Simulation summary

We ran r²SCAN on Pt₁₆Sn₁₆S₁₅ [R3] and found that its mean atomic volume is 19.8 A^3/atom.
We ran HSEsol on MgSiP2 [Pna21] and found that its magnetization M is 0.00 μB per atom.